[HSE06 ΔSCF on r²SCAN+rVV10 geometries] hydroxylated m-HfO2(-111) with terminal and bridging OH coverages of 2.3 and 2.3 nm⁻², surface Hf atom (bonded to 6 O, and to Cl of the adsorbate; 1.8 Å below the adsorbate-free surface's top heavy atom) beside the adsorbed product of the step O-HfCl3* + H2O → O-HfCl2(OH)* + HCl (earlier: HfCl4 binds at O-H and loses Cl as HCl), coverage 0.76 per nm² (remark: its lab check passed, but had no case like this; its calibration, in a metal, may not carry over; the product may have lower forms; less sure for a transition metal in a compound): binding energy Eb of the hafnium 4f7/2 level with respect to the vacuum level of the surface without adsorbates (calibrated to one measured line) = 21.52 eV
[RPBE//rev-vdW-DF2] H loss from SiH3N(C(CH3)(NCH3))(CH3)* to give SiH2N(C(CH3)(NCH3))(CH3)* + H* on the Ru(10-15) facet (remark: not checked against measurements): ΔrE for separately adsorbed species = -0.34 eV
[rev-vdW-DF2] W(CO)6 adsorbed on TiN(111) terminated by a NH monolayer that continues the N sublattice, coverage 1.08 per nm², intact (remark: not checked against measurements; an idealized termination): energy of adsorption, negative when adsorption is favorable = -0.38 eV
[DFT (r2SCAN)] a-In-Ga-O (cation ratio In:Ga = 1:1), In atom (bonded to 6 O at 2.10 to 2.31 Å), defect-free, quenched sample 2 (remark: such values missed their lab check, which had only other elements; a learned potential made the glass): QCC C_Q for In-115 = 209 MHz, EFG asymmetry parameter η = 0.49
[rev-vdW-DF2] TiCl3 adsorbed on Si-terminated TiSi(210) (axes b < c < a) (remark: this method missed its lab check on binding energies): Gibbs adsorption energy within the harmonic approximation at 200 °C and 10 Pa = -1.79 eV, Gibbs adsorption energy within the harmonic approximation at 300 °C and 10 Pa = -1.50 eV, Gibbs adsorption energy within the harmonic approximation at 400 °C and 10 Pa = -1.22 eV
[r²SCAN+rVV10] freestanding ZrO2 membrane with (112) faces and 8 cation layers, derived from the tetragonal P42/nmc polymorph, indexed on a 3.6 × 3.6 × 5.2 Å cell, in-plane lattice relaxed, with areas as cut, bare (remark: not checked against measurements; the film left that phase as it relaxed, and what it became depends on the search): surface excess energy per unit area relative to the parent crystal, averaged over both sides = 1.531 J m-2, E_rel (reference: bulk monoclinic P21/c) = 502.5 meV per cation, abs. face-to-face vacuum-level offset = 0.00 eV
[transition-state theory on optB88-vdW//r²SCAN+rVV10] a-SiO2 slab with 4.1 surface OH per nm², tetrakis(ethylmethylamido)hafnium adsorbed, 1.45 nm² cell (remark: not checked against measurements; one patch of a glass that a learned potential made; the slab has a lower form): Arrhenius activation energy Ea,des for desorption of the intact molecule, T = 250 °C = 1.59 eV, log10 of the first-order rate constant for molecular desorption in s⁻¹ at 150 °C = 2.9, log10 of the first-order rate constant for molecular desorption in s⁻¹ at 250 °C = 6.6, log10 of the first-order rate constant for molecular desorption in s⁻¹ at 350 °C = 9.0, log10 of the first-order rate constant for molecular desorption in s⁻¹ at 450 °C = 10.8
[HSE06 on r²SCAN geometries] amorphous mixed oxide of indium, gallium and zinc in the atomic proportions 3:1:1, O atom (bonded to 1 In and 3 Zn; 3.08 Å from the defect) at interstitial H (charge +1; as a hydroxyl; nearest metals Zn at 2.4 Å, Zn at 2.4 Å, In at 2.6 Å, Zn at 2.8 Å and Zn at 2.9 Å) (remark: such values missed their lab check; a learned potential made the glass): ¹⁷O quadrupole coupling constant (C_Q) = 2.02 MHz
[DFT (r2SCAN)] 4H-SiC (P63mc), B on C's site next to a vacancy of Si, 4H polytype, charge -3, on the Si site with 4 C at 1.88 to 1.89 Å and the C site with 4 Si at 1.88 to 1.90 Å, atom: Si with 3 C at 1.87 to 1.91 Å and 1 B at 1.95 Å, 1.9 Å from the defect: ground-state Bader charge of Si = 2.55 e, change in Si Bader charge relative to the perfect crystal = -0.18 e
[r²SCAN+rVV10] β-phase Si3N4(0001) covered by 6.0 OH and 6.0 NH per nm², dichlorobis(cyclopentadienyl)hafnium adsorbed, 1.50 nm² cell (remark: not checked against measurements; the slab has a lower form): molecular ΔE_ads (negative for binding) = -0.78 eV
[DFT (r2SCAN)] wurtzite GaN (P63mc), O on N's site next to P on N's site, charge +1 (remark: such values missed their lab check): initial-state N 1s core-level binding-energy shift relative to the perfect crystal, averaged over 2 atoms 3.5 Å from the defect center = 0.52 eV, defect-induced change in the 1s binding energy of one nitrogen atom 3.9 Å from the center of the defect (initial-state model, relative to the perfect crystal) = 0.54 eV, initial-state N 1s core-level binding-energy shift relative to the perfect crystal, averaged over 2 atoms 4.2 Å from the defect center = 0.46 eV, initial-state N 1s core-level binding-energy shift relative to the perfect crystal, averaged over 2 atoms 4.5 Å from the defect center = 0.46 eV
[DFT (r2SCAN)] amorphous InGaZnO4, Ga atom (bonded to 4 O; to 5 O without the defect; 2.15 Å from the defect) at an O vacancy (charge +2; the missing O was bonded to 2 Ga and 1 Zn; nearest metals Ga at 2.1 Å, Zn at 2.2 Å, Ga at 2.6 Å, Zn at 3.0 Å and In at 3.2 Å) (remark: such values missed their lab check; a learned potential made the glass): ⁷¹Ga quadrupole coupling C_Q (eQV_zz/h) = -13.5 MHz, EFG asymmetry parameter η = 0.74
[DFT (LDA)] monoclinic P21/c ZrO2 with 6.25% Si substitution on the cation sublattice and 3.12% uncompensated vacancies on the O sublattice, stress-free, one quasi-random Zr30Si2O62 cell (remark: not checked against measurements): computed energy gap (counting any defect levels) = 1.03 eV
[RPBE] Au self-diffusion along the Σ9 (221)[1-10] symmetric tilt grain boundary in fcc Au (remark: the same calculation in r2SCAN missed its lab check): vacancy formation energy Ev^f (Au) = 0.23 eV, formation energy E_f of the Au self-interstitial defect = 0.70 eV
[HSE06 on r²SCAN geometries] ZnTe (F-43m), perfect 60° dislocation, Burgers vector 1/2⟨110⟩, line along ⟨110⟩, glide plane (111), core structure: glide set, with a 5/7 ring and a single period, dipole array with cores 21 Å apart (remark: this method missed its lab check; the cell has little or no gap, so it may not be converged): HOMO position above bulk Ev, both cores considered, bulk bandgap 2.24 eV = 0.84 eV, lowest unoccupied state above the bulk valence band maximum, over both dislocation cores, for a bulk band gap of 2.24 eV = 1.20 eV
[a collision-limit estimate on ωB97M-V//PBE0-D3(BJ)] gas-phase reaction MnCl → Mn + Cl (remark: not checked against measurements): upper limit of log10 k∞ (k∞ in s⁻¹) at 200 °C = -21.8, upper limit of log10 k∞ (k∞ in s⁻¹) at 300 °C = -15.5, upper limit of log10 k∞ (k∞ in s⁻¹) at 400 °C = -11.0